Calculated properties

crystal	case	functional	remark	ionization energy [eV]
GeSb₂S₄	isolated sheet	DFT-PBE	doubtful	6.04
Zn₂PBr	isolated sheet, uniaxially strained by +0.75% along a shortest lattice vector	PBEsol+D3	doubtful	4.36
W₂MoTe₆	isolated sheet	DFT (LDA)	-	5.02
BiSbS₃	isolated sheet, uniaxially strained in-plane by -1.5%, normal to a shortest lattice vector	DFT-r2SCAN	doubtful	6.19